crystal & symmetry & method & result \\
\hline
barium tetrahydroaluminate & R$\bar{3}$m & r²SCAN shifted to the HSE06 gap & n$_o$(589 nm) 1.84; real part of the refractive index for E ∥ c at 589 nm 1.85 \\
La$_2$MgCrO$_6$ & C2/m & r²SCAN+U & abs(C$_Q$) for Mg 1.09 MHz; highest nuclear quadrupole resonance frequency of magnesium 0.296 MHz; principal component of the electric field gradient at the chromium site -8.43 ×10²¹ V/m²; η of the EFG at Cr 0.09; abs(C$_Q$) for Cr 30.6 MHz; highest nuclear quadrupole resonance frequency of chromium 15.3 MHz \\